Calculated properties

compound	system	theory	remark	result
polar orthorhombic ZrO₂	rhenium at the zirconium position (Re_Zr)	G0W0 from r2SCAN + r2SCAN relaxation energies	spin-orbit coupling matters here, and is left out; less sure for a partly filled d or f shell; a charge may not be stable; the host's gap may be too narrow; not converged with the cell's size; not checked against measurements	(-2/-3) thermodynamic transition level above the valence band edge 4.63 eV
hexagonal La₂O₃	zinc at the lanthanum position (Zn_La), net spin 0 μB at charge -1 and 1 μB at charge -2	HSE	one charge is never the lowest (negative U); the host itself traps this carrier about as well	(-1/-2) thermodynamic transition level above the valence band edge 4.89 eV; (-1/-2) thermodynamic transition level below the conduction band edge 0.35 eV